First-principles data

formula; symmetry; system; method; remark; result
2H-NbS₂; P6₃/mmc, hexagonal; Sr incorporated on the Nb sublattice (SrNb), 1 out of 8; r²SCAN+D3(BJ)+SOC; doubtful: it includes the strain energy of another functional's geometry; substitution energy 2.62 eV
Ta₂Hf₂C₃; P1̄, triclinic; -; GGA-PBEsol; doubtful: it relaxed to a cell whose proportions differ from the given one's by over 8%; density of states within about 0.4 eV of the Fermi level 0.282 states/eV per atom
MgLuAlO4; R3m; (11-20) surface, 6.7 Å film; optB88-vdW; doubtful: it includes the strain energy of another functional's geometry; surface energy 1.44 J/m²
MgV2O6; C2/m; neutral O interstitial, 27-atom cell; GW (G0W0 from r²SCAN); -; "theoretical widest gap near the Fermi level 4.362 eV; theoretical gap between filled and empty levels 4.362 eV"